First-principles data

Compound  Space group  Method  Remark  Net moment [μB/atom]
Li3PbTe  R-3m  r2SCAN+rVV10  -  0.00
ZrWMoO7  Cm  r2SCAN+rVV10  the magnetic order is undecided  0.06
Ti6Cr6SnGe5 (titanium chromium tin germanide)  P2_1/m  r2SCAN  -  0.00
ordered Ta0.25Nb0.75N  P-6m2  r2SCAN  -  0.00
FeZn  P4/mmm  r2SCAN  -  1.26
Ti7Ge (titanium germanide)  C2/m  r2SCAN  the magnetic order is undecided  0.00
intermetallic FeNi9Al2  P-3m1  r2SCAN  -  0.60
intermetallic Ta2ReMn  Fm-3m  r2SCAN  -  0.00
Fe6GeO8  R-3  r2SCAN+U  -  0.00
AlGe5 (aluminum germanide)  C2/m  r2SCAN  -  0.00
TaVSbTe6  P-31c  r2SCAN+rVV10  -  0.00
ScIn3O3  C2/m  r2SCAN  -  0.00
Pd5Se2 (palladium selenide)  C2/c  r2SCAN  -  0.00
Ti2SiN4  Pmma  r2SCAN  -  0.00
GeNbSbO5  P2_1/c  r2SCAN+rVV10  -  0.00
AuIrO4 (gold iridium oxide)  P2/m  r2SCAN  the magnetic order is undecided  0.00
Zn2OSe  P4/nmm  r2SCAN+rVV10  -  0.00
intermetallic NdZr3Ta2  P2_1/c  r2SCAN  4f moments left out  0.00
Sr2MoO4 (strontium molybdenum oxide)  I4/mmm  r2SCAN+U  -  0.00
CuSc2O6Te  Pca2_1  r2SCAN+rVV10  the magnetic order is undecided  0.10
Na2FePdF7 (sodium iron palladium fluoride)  Imma  r2SCAN+U  -  0.27
Mo3Ge2  C2/m  r2SCAN  -  0.00
ZrNb3Mn4Si4  Pm  r2SCAN  the magnetic order is undecided  0.00
NaClF2  R-3m  r2SCAN  -  0.00